Computed values

compound	symmetry	system	theory	remark	surface formation energy [J/m²]
tetragonal TiNiSi2	P4/nmm, #129	(1 0 1) facet, 9.8 Å thick film	DFT (r2SCAN)	-	2.07
SrCo2N2	I4/mcm	(101) surface, 12.1 Å film	MACE-MPA-0 (machine-learned potential)	-	0.94
orthorhombic Fe5PtPdNi3	Amm2, #38	(0 1 0) facet, 7.2 Å thick film	DFT (r2SCAN)	doubtful: it includes the strain energy of another functional's geometry	2.33
CsGaBr4	Pnma	(100) surface, 12.2 Å film	DFT (PBEsol)	-	0.06
tetragonal MoIr	P4/mmm, #123	(1 1 0) facet, 3.9 Å thick film	LDA (VWN)	doubtful: it includes the strain energy of another functional's geometry	3.45
orthorhombic Sc2ZrCoCu2Al3	Amm2, #38	(0 1 0) facet, 17.0 Å thick film	DFT (PBEsol)	-	1.67
TlCuF3	I4/mcm	(100) surface, 11.9 Å film	DFT (r2SCAN)	-	0.34
orthorhombic SrIn5	Cmmm, #65	(1 0 0) facet, 7.0 Å thick film	hybrid DFT (HSE06)	doubtful: it includes the strain energy of another functional's geometry	0.49